Calculated properties

## adsorbate-free β-Ga2O3(010), surface Ga atom (bonded to 3 O, and to O of the adsorbate; 0.4 Å below the adsorbate-free surface's top heavy atom) beside intact adsorbed HCOOH, surface concentration Γ = 0.73 nm⁻²
r2SCAN ΔSCF on r2SCAN+rVV10 geometries results
remark: its lab check passed, but had no case like this; the surface is metastable, as it has a lower form; at best metastable, as a reacted form is lower; a bond of the surface opens
Ga 2p3/2 BE shift from the substrate signal: 0.25 eV
Ga 2p3/2 CLS in the initial-state approximation, relative to the substrate peak: 0.22 eV
core-hole screening contribution to the Ga 2p3/2 BE shift relative to the substrate signal: 0.03 eV

## clean (10-10)-oriented GaN surface, surface Ga atom (bonded to 3 N, and to C of the adsorbate; 0.2 Å above the adsorbate-free surface's top heavy atom) beside reacted AlMe2Cl (split into CH3AlCl (on Ga and N) and CH3 (on Ga)), surface concentration Γ = 1.01 nm⁻²
PBEsol ΔSCF on r2SCAN+rVV10 geometries results
remark: its lab check passed, but had no case like this; other products may be lower
Ga 2p3/2 BE shift from the substrate signal: 0.02 eV

## clean (110)-oriented GaAs surface, surface Ga atom (bonded to 3 As, and to N of the adsorbate; 0.4 Å below the adsorbate-free surface's top heavy atom) beside intact adsorbed NH3, surface concentration Γ = 0.74 nm⁻²
HSE06 ΔSCF on r2SCAN+rVV10 geometries results
remark: its lab check passed, but had no case like this
Ga 2p3/2 BE shift from the substrate signal: 0.08 eV